Q: What does GGA-PBE give for TmFe₉Cu₂ [#166]?
A: The formation energy is 0.12 eV per atom.

Q: What does rSCAN give for GeIn₃SbSe₇ [#156] (remark: doubtful: it includes the strain energy of another functional's geometry)?
A: The formation energy is -0.48 eV per atom.

Q: What does GGA-PBE give for MnTl₃Al₂ [#150]?
A: The formation energy is 0.41 eV per atom.

Q: What does GGA-PBEsol give for Li₄CuF₅ [#139]?
A: The formation energy is -2.46 eV per atom.